First-principles data

Calculations on an In-for-Hf substitution (In_Hf) in monoclinic hafnium oxide (total magnetic moment 2 μB for q = +1 and 1 μB for q = 0) with DD-r2SCAN (remark: the same atoms are lower as another defect; such values missed their lab check) yield an effective vibrational energy ħΩ of the charge +1 state along the +1/0 configuration coordinate of 26 meV, a Franck–Condon energy E_FC in final charge state 0, from the ground-state geometry of initial charge state +1 of 1.26 eV, a Huang–Rhys factor on the q = 0 potential energy surface, starting from the q = +1 structure of 38, an effective vibrational energy ħΩ of the charge 0 state along the +1/0 configuration coordinate of 29 meV and a photoluminescence linewidth at 0 K for recombination of a conduction-band electron with the defect in charge state +1 of 0.51 eV.